1. NiAsP [Pca21], neutral P vacancy, 24-atom cell, from the pure elements: PET-OMat-S (machine-learned potential) ΔEf 1.90 eV
2. wurtzite SiGe [P6_3mc], (10-10) surface, slab thickness 10.3 Å, H-passivated: SevenNet-0 (machine-learned potential) surface energy γ relative to the bulk crystal and gas-phase H2 0.122 J m⁻²
3. Al1 As1 P1 Tl1 [P3m1]: DFT-PBEsol lattice parameter a 4.102 Å, length of lattice vector c 6.827 Å
4. Ir1 O4 Ti1 [Cmmm], neutral V_Ir defect, 24-atom host supercell: DFT-PBEsol mean outward relaxation of the nearest neighbours around the defect 0.170 Å, largest displacement of a host atom 0.254 Å